DFT results

## CsRbSnBr2Cl4 in I-4m2
DFT (PBE) results
E_mix (ref. CsRbSnBr6 and CsRbSnCl6, both F-43m): 3.036 meV per atom